Calculated properties

| Compound | Symmetry | System | Functional | Remark | Calculated band gap E_g [eV] | experiment |
|---|---|---|---|---|---|---|
| ZrGeO4 (zirconium orthogermanate) | P-4m2, tetragonal | - | DFT (PBEsol) | - | 1.05 | - |
| Mg2Pb5Se2Te5 | R3m, rhombohedral | (0001) biaxial strain, ε = +1.5% | BLYP | - | 0.65 | - |
| BaSrTe2 | P4/mmm | - | TASK | - | 3.04 | - |
| Fe3AlGe2 | P6/mmm | spins ferromagnetic | DFT (r2SCAN) | - | 0.00 | - |
| Cd2Si2PAs3 | Cm, monoclinic | P1 configuration, 50% heteroatomic pairs | LAK | - | 0.00 | - |
| RbKCdO2 | I4mm | +3% biaxial strain in the (001) plane, other dimensions held | r²SCANh | - | 2.73 | - |
| Nb (niobium metal) | Fd-3m, cubic | - | hybrid DFT (HSE06) | - | 0.00 | Nb (phase not stated): band gap 0 eV (a metal, no gap) |
| CuNa4I5 | R-3m, rhombohedral | - | GW (G0W0@r²SCAN) | - | 3.48 | - |
| Cd6Co | R-3 | - | DFT (LDA) | - | 0.00 | - |
| SnCd2S3 | C2/m, monoclinic | Immm ordering | hybrid DFT (HSE06) | doubtful | 0.33 | - |
| Tl2MgSiTeSe3 | Cm, monoclinic | - | DFT (r2SCAN) | - | 1.04 | - |
| L10 PtNi | - | - | r²SCAN+rVV10 | - | 0.00 | Pt0.5Ni0.5 (alloy, disordered fcc, Fm-3m): band gap 0 eV (a metal, no gap) |